1. shorted FeCAP made of (001)-oriented Pca21 Hf₀.₅Zr₀.₅O₂ and (111)-oriented, titanium-terminated TiN electrodes, 8 cation planes thick, ordered alloy, rock-salt TiN strained to fit the film, abrupt single-domain model, polarization counted from cubic fluorite, polarized from bottom to top, with one added H atom between cation planes 5 and 6 from the bottom, one per 79 Å², neutral cell, planes counted from the interface that the polarization points away from: r²SCAN+rVV10 (remark: not checked against measurements; the film became distorted at an interface) out-of-plane polar off-centering of cations relative to anions in cation plane 2 0.27 Å, out-of-plane polar off-centering of cations relative to anions in cation plane 3 0.28 Å, out-of-plane polar off-centering of cations relative to anions in cation plane 4 0.29 Å, out-of-plane polar off-centering of cations relative to anions in cation plane 5 0.29 Å, out-of-plane polar off-centering of cations relative to anions in cation plane 6 0.23 Å, out-of-plane polar off-centering of cations relative to anions in cation plane 7 0.14 Å
2. metal-ferroelectric-metal stack of (001)-oriented Pca2_1 HfO₂ and Si-terminated WSi₂(001) at zero bias, 8 cation planes thick, tetragonal WSi2 strained to fit the film, abrupt single-domain model, polarization counted from cubic fluorite, polarized from bottom to top, with one O moved from the film's outermost layer into the electrode at the bottom interface, one per 52 Å², neutral cell, planes counted from the interface that the polarization points away from: r²SCAN+rVV10 (remark: not checked against measurements) out-of-plane polar off-centering of cations relative to anions in cation plane 2 0.32 Å, out-of-plane polar off-centering of cations relative to anions in cation plane 3 0.33 Å, out-of-plane polar off-centering of cations relative to anions in cation plane 4 0.33 Å, out-of-plane polar off-centering of cations relative to anions in cation plane 5 0.34 Å, out-of-plane polar off-centering of cations relative to anions in cation plane 6 0.34 Å, out-of-plane polar off-centering of cations relative to anions in cation plane 7 0.35 Å